Simulation summary

| compound | case | theory | remark | result |
|---|---|---|---|---|
| low-density a-InGaZnO4 model with ρ = 5.24 g·cm⁻³ | Zn atom (neighbours O at 1.92, 1.96, 2.04 and 2.21 Å; nearest metal Zn at 2.87 Å; 3.07 Å from the defect) at an O vacancy (charge +2; the missing O was bonded to 2 In and 2 Zn; nearest metals Zn at 2.3 Å, Zn at 3.1 Å, In at 3.1 Å and In at 3.2 Å) | DFT-r2SCAN | not checked against measurements; a learned potential made the glass; without the cell's charged background, about 0.2 eV higher per unit of positive charge; with the core hole its sign may differ | Zn 1s binding energy shift in the initial-state approximation, relative to the Zn mean in the pristine film 0.03 eV; Zn 1s binding energy shift in the initial-state approximation, relative to the same atom without the defect -0.77 eV |
| gaseous MnI(CO)5⁺ | cation of: pentacarbonyliodomanganese | ωB97M-V//ωB97X-D3(BJ) | - | spin multiplicity of the ground state 2 |
| Mo54Si36C10 with an amorphous structure | liquid-quenched | r²SCAN on PBEsol geometries | a learned potential made the glass | approximate fraction of the projected DOS at the Fermi energy on Mo atoms 94 %; approximate fraction of the projected DOS at the Fermi energy on Si atoms 4 %; approximate fraction of the projected DOS at the Fermi energy on C atoms 1 % |
| amorphous SiO2 with 4.1 OH per 100 Å² of surface | (benzene)(1,3-cyclohexadiene)ruthenium adsorbed, 1.45 nm² periodic slab, gas held at 10 Pa | transition-state theory on optB88-vdW//r²SCAN+rVV10 | not checked against measurements; one patch of a glass that a learned potential made; the slab has a lower form | log10(equilibrium coverage) of the molecularly adsorbed species at 250 °C, as a fraction of sites and with reactions neglected -2.7 |
| Ru(0001) (clean surface) | C atom (bonded to H and 2 C; one of 2 alike) of intact adsorbed aniline, coverage = 0.99/nm2 | RPBE ΔSCF on r²SCAN+rVV10 geometries | not checked against measurements | ΔBE(C 1s) vs. C bonded to H and 2 C in C6H5NH2(g) (heavy-neighbor distances 1.39 and 1.39 Å, adsorbate-free surface work function added) -0.46 eV |
| Zn(iPr)2 adsorbed on hydroxylated α-Al2O3(0001), with 15.3 bridging OH per nm² | non-dissociative adsorption, θ = 0.73 nm⁻² | r²SCAN+rVV10 | not checked against measurements | adsorption energy (negative if bound) -0.93 eV |
| Co(iPr-amd)2 adsorbed on Si-terminated CoSi2(111) precovered with 5.4 Cl per nm² | 1.49 nm² cell, iPr-amd: N,N'-diisopropylacetamidinate | optB88-vdW//rev-vdW-DF2 | the same calculation in rev-vdW-DF2 missed its lab check on clean surfaces; includes a transfer of charge that depends on the cell, and is probably overstated | adsorption energy E_ads (negative = bound) -2.86 eV |
| monoclinic ZrO2 | Mn diffusing interstitially, path: the lowest for long-range travel along one line, charge +3 | DFT-r2SCAN | a rival form or path lies close; the supercell may bias an open shell's anisotropy; not checked against measurements | E_m(ΔV/V_0 = -1.5%, hydrostatic strain) 2.822 eV; E_m(ΔV/V_0 = +1.5%, hydrostatic strain) 2.577 eV; migration barrier E_m (ε_biaxial = -2%, (001) plane) 2.632 eV; migration barrier E_m, uniaxially stressed along [100] to -1% strain 2.648 eV; migration barrier E_m, uniaxially stressed along [100] to +1% strain 2.744 eV |
| gaseous Hthd⁺ | doublet, cation of: 2,2,6,6-tetramethyl-3,5-heptanedione (enol) | ωB97X-D3(BJ) | - | zero-point vibrational energy (ZPVE) 7.948 eV |
| the gas-phase dissociation SiF2(NEt2)⁻ → SiF2⁻ + NEt2 | - | ωB97M-V//ωB97X-D3(BJ) | not checked against measurements | dissociation energy at 0 K 3.52 eV |
| FeBr(CO)2⁻ formation from gaseous FeBr(CO)3 by electron-induced dipolar dissociation with loss of CO⁺ | - | B2GP-PLYP-D3(BJ)//ωB97X-D3(BJ) | not checked against measurements; the double hybrid and the other functionals disagree; a ground state's spin is unsure | thermodynamic energy threshold E_thr at 0 K 13.55 eV |
| clean (0001) surface of ruthenium in comparison with amorphous SiO2 bearing 4.1 OH per square nanometer | initial uptake of MoCl5 after the inhibitor butylphosphonic acid (100 Pa; a layer with a one-molecule gap in each cell wherever it stays), 10 Pa precursor partial pressure | transition-state theory on r²SCAN+rVV10 (no better than guessing on published processes) | this method missed its lab check on sticking probabilities; first steps on ideal surfaces, not a film's selectivity; one patch of a glass that a learned potential made; the slab has a lower form; this approach missed its lab check on selectivity | lg of the substrate-to-substrate uptake rate ratio, Ru(0001) divided by SiO2, T = 250 °C 0.9 |